{"compound": "cubic Laves phase CuBe2", "method": "GGA-PBE", "near-Fermi-level density of states (DOS, window half-width ≈ 0.2 eV) [states/eV per atom]": 0.154}
{"compound": "monoclinic NiPtRu2", "space_group": "P2/m", "method": "GGA-PBEsol", "near-Fermi-level density of states (DOS, window half-width ≈ 0.2 eV) [states/eV per atom]": 1.552, "average band velocity magnitude at E_F [10⁵ m/s]": 2.992}
{"compound": "osbornite (titanium nitride)", "method": "r²SCAN", "near-Fermi-level density of states (DOS, window half-width ≈ 0.2 eV) [states/eV per atom]": 0.387, "average band velocity magnitude at E_F [10⁵ m/s]": 7.683}
{"compound": "tetragonal Zr3Hf2N5", "space_group": "I4/mmm", "method": "GGA-PBEsol", "remark": "doubtful", "near-Fermi-level density of states (DOS, window half-width ≈ 0.2 eV) [states/eV per atom]": 0.310}
{"compound": "tetragonal CuSc2S4", "space_group": "I4/mmm", "method": "GGA-PBEsol", "remark": "doubtful", "near-Fermi-level density of states (DOS, window half-width ≈ 0.2 eV) [states/eV per atom]": 0.235}
{"compound": "orthorhombic PbB2CGe", "space_group": "Ima2", "system": "at 3 GPa", "method": "GGA-PBE", "near-Fermi-level density of states (DOS, window half-width ≈ 0.2 eV) [states/eV per atom]": 0.166}
{"compound": "orthorhombic NbTaAsP", "space_group": "Imm2", "system": "-3.6% (010) biaxial strain", "method": "optB86b-vdW", "near-Fermi-level density of states (DOS, window half-width ≈ 0.2 eV) [states/eV per atom]": 0.159, "average band velocity magnitude at E_F [10⁵ m/s]": 3.801, "strain energy [meV/atom]": 38.55, "mean in-plane stress (negative in compression) [GPa]": -10.52}
{"compound": "monoclinic MnCrP2S6", "space_group": "C2", "system": "+1% (001) biaxial strain", "method": "vdW-DF", "near-Fermi-level density of states (DOS, window half-width ≈ 0.2 eV) [states/eV per atom]": 0.452, "spin polarisation near the Fermi level [%]": 49.03, "maximum site-projected spin moment [μ_B]": 4.294, "strain energy [meV/atom]": 1.643, "mean in-plane stress (negative in compression) [GPa]": 1.185}
{"compound": "tetragonal Zn2VGe", "space_group": "P4/mmm", "method": "GGA-PBEsol", "near-Fermi-level density of states (DOS, window half-width ≈ 0.2 eV) [states/eV per atom]": 0.839, "average band velocity magnitude at E_F [10⁵ m/s]": 2.913, "spin polarisation near the Fermi level [%]": 49.71, "maximum site-projected spin moment [μ_B]": 0.613}
{"compound": "orthorhombic Ni2CoMn", "space_group": "Pmmm", "method": "LDA", "remark": "not the ground state", "near-Fermi-level density of states (DOS, window half-width ≈ 0.2 eV) [states/eV per atom]": 1.678, "average band velocity magnitude at E_F [10⁵ m/s]": 1.747, "spin polarisation near the Fermi level [%]": 3.57, "maximum site-projected spin moment [μ_B]": 1.462}
{"compound": "Mn6RuPtN2", "space_group": "P4/mmm", "system": "+2% biaxial strain in the (110) plane, other dimensions held", "method": "GGA-PBE", "remark": "doubtful", "near-Fermi-level density of states (DOS, window half-width ≈ 0.2 eV) [states/eV per atom]": 0.717, "spin polarisation near the Fermi level [%]": 16.54, "maximum site-projected spin moment [μ_B]": 3.331, "strain energy [meV/atom]": 11.09, "mean in-plane stress (negative in compression) [GPa]": 7.630}
{"compound": "orthorhombic Mo2W", "space_group": "Fmmm", "system": "in the NbMo2 lattice", "method": "GGA-PBE", "near-Fermi-level density of states (DOS, window half-width ≈ 0.2 eV) [states/eV per atom]": 0.590, "average band velocity magnitude at E_F [10⁵ m/s]": 6.869}